According to mBEEF, the ScPt2Si(110) surface [Cmcm] (10.3 Å thick film) has an E_vac − EF of 5.13 eV.
At the DFT-LDA level, a (100)-cut slab of Ru4Ni3 (t_film ≈ 8 Å, surface ∥ parent {221}_cubic, outermost Ru → Ir) shows an E_vac − EF of 4.78 eV.
According to MS1, a (0001)-cut slab of cobalt (Co) (approx. thickness 10 Å, Rh instead of the outermost Co) has an E_vac − EF of 5.13 eV.
According to r2SCAN+rVV10, the Ti3Pt2NiSi3(11-20) surface [P3m1] (6.1 Å thick film) has an E_vac − EF of 4.27 eV.
At the HSE06 hybrid DFT level, the (010) surface of Pd4Au3Sn2 [C2/m] (8.3 Å film) shows an E_vac − EF of 4.65 eV.
According to r2SCAN+SOC, the LaRhP(110) surface [I4_1md] (4.3 Å thick film) has an E_vac − EF of 2.88 eV.
According to TM, the PtPd6Ag2(100) surface [C2/m] (12.4 Å thick film) has an E_vac − EF of 4.76 eV.
At the r2SCAN meta-GGA level, the Sc5Zn4Al(110) surface [P4/mmm] (9.3 Å thick film) shows an E_vac − EF of 3.86 eV.
At the HISS level, the NbRuCu(110) surface [I4mm] (6.8 Å thick film) shows an E_vac − EF of 4.66 eV.
At the r2SCAN meta-GGA level, the CoIn8(10-10) surface [P-62m] (6.7 Å thick film) shows an E_vac − EF of 4.37 eV.
At the DFT-LDA level, the Au2Sn(001) surface [I4/mmm] (12.7 Å thick film) (remark: doubtful) shows an E_vac − EF of 4.66 eV.
According to vdW-DF-C09, the Y3IrAu2In3(10-10) surface [P-62m] (19.8 Å thick film) has an E_vac − EF of 3.09 eV.
According to r2SCAN+rVV10, the (100) surface of ScZr2Ni2 [P4/mbm] (7.3 Å film) has an E_vac − EF of 3.90 eV.
At the DFT (PBEsol) level, the (10-10) surface of Sc6FeSe2 [P-62m] (19.0 Å film) shows an E_vac − EF of 3.16 eV.
At the N12 level, the Mg5Rh6Bi(010) surface [Cmmm] (6.6 Å thick film) shows an E_vac − EF of 4.07 eV.
At the vdW-DF3-opt2 level, the Ti3In(100) surface [I4/mmm] (8.0 Å thick film) shows an E_vac − EF of 4.23 eV.
According to DFT (PBEsol), a (10-10)-cut slab of Mg6La2Ge3 (approximately 7 Å thick, indexed in the ordered unit cell, with Si on the outermost Ge sites) has an E_vac − EF of 3.75 eV.
At the BLYP level, the LaIrAl3(100) surface [I4mm] (10.7 Å thick film) shows an E_vac − EF of 3.48 eV.
According to DFT (PBEsol), the Zn2ZrGe2(001) surface [Cmcm] (3.8 Å thick film) has an E_vac − EF of 4.41 eV.
According to r2SCAN meta-GGA, a (110)-cut slab of TiTaWAl (approx. thickness 12 Å, Cu instead of the outermost Al) has an E_vac − EF of 4.64 eV.
At the DFT (PBEsol) level, the (100) surface of YbNi2B2C [I4/mmm] (3.5 Å film) shows an E_vac − EF of 4.17 eV.
At the HSE06 hybrid DFT level, the (100) surface of YCu4Zn2 [I4/mmm] (15.9 Å film) shows an E_vac − EF of 4.03 eV.
According to DFT-LDA, the ZrAl2Si(100) surface [I4/mmm] (9.6 Å thick film) has an E_vac − EF of 4.60 eV.
At the HSE06 hybrid DFT level, the (001) surface of Mg2La8In [C2/m] (7.6 Å film) shows an E_vac − EF of 2.95 eV.